- Ba2PdGeSi2 (space group Pmm2), (111)-oriented surface: RPBE (remark: on the Si side of (111), O next to Ba, H to Si) energy of H2O's fragments side by side in RPBE -1.34 eV
- PbLa3Sb4Se4S8 (space group P1), (100)-oriented surface: RPBE (remark: on the S side of (100), O next to La, H to S) energy of H2O's fragments side by side in RPBE -0.69 eV
- TaCo4Ga3 (space group Pmmn), (001)-oriented surface: RPBE (remark: on (001), O next to Co and Ga, H to Co) energy of H2O's fragments side by side in RPBE 0.22 eV
- Nb6AgBi (space group Cmcm), (010)-oriented surface: RPBE (remark: on (010), O next to Ag and Bi, H to Ag and Nb) energy of H2O's fragments side by side in RPBE 1.53 eV
- Sc3ZrP4 (space group Cmmm), (010)-oriented surface: RPBE (remark: on the ScP side of (010), O next to Sc, H to P) energy of H2O's fragments side by side in RPBE 0.15 eV
- Sc15Zr21B4C36 (space group Cm), (001)-oriented surface: RPBE (remark: on the second side of (001), O next to Sc, H to C) energy of H2O's fragments side by side in RPBE -1.11 eV
- Ni7Ge3 (space group Cmmm), (010) surface: RPBE (remark: on (010), O next to Ge and Ni, H to Ni) energy of H2O's fragments side by side in RPBE 0.15 eV